Computed values

crystal  case  theory  remark  pre-recoil average Bader net charge of the hafnium atoms bonded to it [e]
initially bare amorphous HfO2, with O replaced by 2 F at 7.5 per nm²  recoil ejection of HfF5 from the surface, kick along the outward normal to the group HfF5 as a whole with ligands that it shared with its neighbours, which has 2 Hf-F and 4 F-Hf bonds to the surface and whose Hf lies 1.82 Å below the highest atom, 1.19 nm² cell at 0 K  DFT (r2SCAN)  a learned potential made the glass  2.73